1. bare non-crystalline InGaZnO₄, Cl atom (bonded to Ta; Cl-Ta 2.26 Å; one of 2 alike) of intact adsorbed TaCl5, coverage 0.86 per nm²: PBEsol ΔSCF on r2SCAN+rVV10 geometries (remark: not checked against measurements; one small patch, and a learned potential made the glass; partly dissociated, with a bond stretched by over 18%; a bond of the surface opens) core-level Cl 2p3/2 binding-energy shift (relative to Cl bonded to Ta in gaseous TaCl5, 2.27 Å from its heavy neighbour) -0.98 eV
2. surface step NH₃* + O* → NH₂* + OH* on the (0001) face of cobalt: RPBE//rev-vdW-DF2 (remark: not checked against measurements) reaction energy (each species adsorbed separately) 0.37 eV
3. gaseous WO2Cl, name: chlorodioxotungsten: ωB97M-V without VV10//ωB97X-D3(BJ) dipole moment 2.38 D
4. the gas-phase dissociative ionization e⁻ + Si(NEtMe)(OMe)3 → Si(NEtMe)(OMe)2 + OCH3⁺ (rearranged) + 2 e⁻: B2GP-PLYP-D3(BJ)//ωB97X-D3(BJ) (remark: not checked against measurements) thermochemical threshold energy at 0 K 12.42 eV
5. 4H-SiC in P63mc, interstitial H, net spin 1 μB at charge 0 and 0 μB at charge -1, in a metastable form at charge -1: DD-r2SCAN (remark: one charge is never the lowest (negative U); such values missed their lab check) vertical emission energy if radiative (electron capture at charge 0) 1.42 eV, vertical photoionization energy (electron release from charge -1) 2.80 eV, vertical emission energy if radiative (hole capture at charge -1) 0.71 eV, vertical photoionization energy (hole release from charge 0) 2.08 eV
6. platinum solute at the Σ9 (114)[11̄0] coincidence-site-lattice symmetric tilt boundary in bcc molybdenum, one solute atom per 0.84 nm²: RPBE (remark: only its sign in r2SCAN was checked against measurements) Rice-Wang change in the work of separation per solute atom (negative if embrittling) (solute left where the cleavage finds it) -0.44 eV
7. a-SiO₂ surface with an areal OH density of 4.1 × 10¹⁴ cm⁻², reaction O-H* + SiH(NMe2)3 → O-Si(NMe2)3* + H2 (first ligand exchange), 1.45 nm² cell: RPBE//r2SCAN+rVV10 (remark: r2SCAN+rVV10 missed its lab check on barriers; one patch of a glass that a learned potential made) activation barrier (from the adsorbed state) 1.81 eV, transition-state energy (relative to the separated reactants) 1.98 eV, reverse barrier (from the adsorbed products) 1.99 eV
8. MgAl2O4 spinel in Fd-3m, Na on Mg's site: hybrid DFT (HSE06) (remark: a lower state may be missing; the carriers may be the host's own; a charge may not be stable; the host's gap may be too narrow; not checked against measurements) transition level above valence band (+1/0) 0.62 eV, transition level below conduction band (+1/0) 6.57 eV
9. adsorbed atomic bromine on the pristine α-Al₂O₃(0001) surface, coverage 0.73 per nm²: rev-vdW-DF2//r2SCAN+rVV10 (remark: not checked against measurements) adsorption energy (negative if bound) -1.48 eV, adsorption energy (against half a free Br2 molecule) -0.24 eV
10. thermal ALD cycle CoCl₂ → purge → SiH₃N(CH₃)₂ → purge for CoSi on the Co/Si-terminated (100) surface of CoSi, doses: 10 Pa for 2 s then 100 Pa for 10 s, with 5 s purges: a mean-field microkinetic model on rev-vdW-DF2 (worse than guessing on published processes) (remark: this model missed its lab check; growth from the precursor alone may be false; some by-products' volatility is assumed; saturation is unsure, as dense layers rebuild the surface; self-limited growth, off the film's composition, with solid C favoured; growth may be false, as a reactant would probably just condense) net Co growth per cycle (200 °C) 0.15 atoms/nm², net Si growth per cycle (200 °C) 0.30 atoms/nm²
11. aqueous cleavage of the Si-Si bond of SiH(OSiH3)2-SiH3 (a cluster model of silicon's native oxide) by water, 3 further explicit waters, in pure water, associative path: r2SCAN-D4/SMD//B3LYP-D4 (remark: this method missed its lab check) Gibbs energy barrier at 25 °C (largest rise from the reactants or any minimum reached first) 92.9 kJ/mol, log10 of the Eyring rate per bond in s⁻¹ (25 °C, in pure water) -3.5
12. SiCl(CH₃)₃ + N₂H₄ → SiCl(CH₃)₂(NHNH₂) + CH₄ (gas-phase protonolysis): ωB97M-V//ωB97X-D3(BJ) (remark: this method missed its lab check on activation energies) activation enthalpy at 298 K (from separated reactants, singlet path) 213.0 kJ/mol
13. CH₂CH₂OH* → CHCH₂OH* + H* on Ru(0001): optB88-vdW//rev-vdW-DF2 (remark: not checked against measurements) reaction energy (each species adsorbed separately) -0.18 eV
14. C dangling bond (three Si back bonds) near the interface of SiO₂ with the polar faces of 4H-SiC, 0.8 Å into the 4H-SiC from interface 2, the C face, (000-1), of 4H-SiC against SiO2, total charge 0, reaction: C• + H2 → C-H + H: HISS (remark: one path at one site in one model; the products have a lower arrangement; the same calculation in HSE06 missed its lab check) reverse barrier 0.25 eV, reaction energy (final less initial state) 0.00 eV
15. silicon (100) surface, initially bare with p(2×2) buckled dimers, after adsorption of 5.1 × 10¹⁴ HCl molecules/cm², removal of one surface atom as SiCl4(g), 1.18 nm² cell: r2SCAN+rVV10 (remark: not checked against measurements; a rebuilt layer, which a real surface needn't reach; an upper bound) removal energy (at the easiest site found, with any ligands taken from the surface) 4.13 eV
16. interfacial Cl at coincident Cu(111)/Ti(0001), one solute atom per 0.66 nm², matched at 4:3 surface cells, rotated by 30°, Ti strained by -0.6% and -0.6%: DFT (r2SCAN) (remark: not checked against measurements; an idealized interface, with no sites tried inside the Ti; a lower, rearranged form isn't counted; the conductor would break within itself first) free-surface segregation energy from a substitutional site in bulk Cu (negative if bound) (solute on the Cu fracture surface) -3.80 eV